Computed values

At the PBEsol+DMFT level, ScNiNS (space group P4/mmm) shows a largest lasting moment of a d shell in the paramagnet of 0.173 μB, a largest instantaneous moment of a d shell of 1.050 μB and a mass enhancement of the quasiparticles of 1.441.